Simulation summary

compound  space group  system  functional  remark  a_iso(¹⁴N) [MHz]  nitrogen-14 anisotropic hyperfine parameter (A∥ − a)/2 [MHz]  ¹⁴N nuclear quadrupole coupling constant [MHz]  Voronoi spin population of the atom [electrons]
wurtzite AlN  P63mc  Ge on Al's site next to O on N's site, charge -1, spin 1/2, about C1 symmetry, nucleus: N with 3 Al at 1.82 to 1.84 Å, 2.33 Å from the atom with the most spin  PBEsol on HSE06 geometries  this charge is never the stable one  56.1  5.21  0.75  0.125